r²SCAN gives Br substituting for Se (site 2 of 2) in La8GeSe4S3 in R-3m (25% Br) a unit cell dimension a of 8.519 Å, a unit-cell edge length c of 21.32 Å, an avg. dopant–NN distance (6 neighbors) of 3.214 Å and an atomic volume change ΔΩ/Ω0 of 0.596 %. r²SCAN+SOC predicts that LaFe₂Si(112̄0) in No. 160 (5.9 Å thick layer) (remark: doubtful) has a work function Φ of 3.57 eV. HSE06 predicts that InBN2 in I-42d has a calculated bandgap energy of 3.14 eV. LC-ωPBE+SOC gives In3Al4P6As in Cm a calculated largest eigenvalue gap in the neighborhood of the Fermi level of 6.334 eV and a calculated energy gap between occupied and unoccupied states of 6.334 eV. OFR2 predicts that MgAg₂In in No. 225 has a DOS near EF (about ±0.2 eV) of 0.209 states/eV per atom and a ⟨vF⟩ of 13.99 10⁵ m/s. PBEsol+D3 predicts that the (110) surface of cubic Cs2NaAlF6 in Fm-3m (12.1 Å film) (remark: doubtful: it includes the strain energy of another functional's geometry) has a γ_surf of 0.61 J/m^2. HSE06 predicts that an O-for-C substitution (site 3 of 3) in 6H-silicon carbide in No. 186 (sublattice concentration 1/24) (remark: doubtful: the cell, or its vacuum, may be too small for this result) has a calculated largest eigenvalue gap in the neighborhood of the Fermi level of 0.977 eV and a calculated energy gap between occupied and unoccupied states of 0.977 eV. In experiments on undoped SiC (6H, P63mc), the band gap is 2.86 eV (300 K). r²SCAN gives YCu₃Ga₂ in No. 194 a DOS near EF (about ±0.4 eV) of 0.403 states/eV per atom. MACE-MPA-0 (machine-learned potential) predicts that a Ga-for-Nb substitution (3-fold site) in Ba₅Nb₄O₁₅ in No. 164 (sublattice concentration 1/4) has a substitution energy of 6.86 eV. r²SCAN+rVV10 predicts that Ba2WO5 in Pnma (remark: doubtful: it includes the strain energy of another functional's geometry) has a heat of formation of -3.01 eV/atom. OFR2 gives Zr4NiGa in I422 a DOS near EF (about ±0.2 eV) of 1.129 states/eV per atom. r²SCAN predicts that LaYMo₂O₈ in No. 119 has a heat of formation of -2.79 eV/atom.